Calculated properties

Formula; Case; Method; Remark; Highest occupied level of the slab's upper half (relative to vacuum) [eV]; Lowest unoccupied level of the slab's upper half (relative to vacuum) [eV]
diamond(100)-(2×1), with one H on each dimer atom, after replacing 4.0 H per nm² by Cl; A = 1.01 nm² per surface cell; r2SCAN+rVV10; this method missed its lab check on level shifts; -5.82; -1.02